The C-Ca pair (C(Al)–Ca(Al)) in α-Al2O3 (in its lowest form at each charge) was studied in HSE06 (remark: not checked against measurements), where its lowest principal value of the force dipole tensor at defect charge q = 0 (positive when it dilates the crystal) equals 16.3 eV, its middle principal value of the elastic dipole tensor P_ij at q = 0 (positive = expands the crystal) equals 23.6 eV and its P_1 in the 0 charge state (elastic dipole principal values ordered P_1 ≥ P_2 ≥ P_3, positive for dilatation of the crystal) equals 24.7 eV.
Within r²SCAN, Ge on Si's site next to Si on N's site in beta-Si3N4 [P63/m] (in its lowest form at each charge) (remark: not checked against measurements) is found to have a lowest principal value of the force dipole tensor at defect charge q = -1, Fermi level at the top of the valence band (positive when it dilates the crystal) of 4.0 eV, a median eigenvalue of P_ij for q = -1 and E_F = E_v (positive = lattice expansion) of 24.3 eV and a maximum principal elastic dipole, charge -1, E_F − E_VBM = 0 (positive for expansion) of 32.8 eV.
Within r²SCAN, the B-Si pair (B(C)–Si(C)) in 4H-SiC [P6_3mc, No. 186] (in its lowest form at each charge) (remark: not checked against measurements) is found to have a lowest principal value of the force dipole tensor at defect charge q = 0 (positive when it dilates the crystal) of 17.5 eV, a middle principal value of the elastic dipole tensor P_ij at q = 0 (positive = expands the crystal) of 32.3 eV and a P_1 in the 0 charge state (elastic dipole principal values ordered P_1 ≥ P_2 ≥ P_3, positive for dilatation of the crystal) of 33.0 eV.